Simulation summary

Compound, Space group, Case, Theory, "Distance from the W atom to its nearest neighbour, Si (charge -1) [Å]", Displacement of the W atom from the lattice site (charge -1) [Å]
diamond cubic Si, Fd-3m, W on Si's site, HSE06, 2.39, 0.06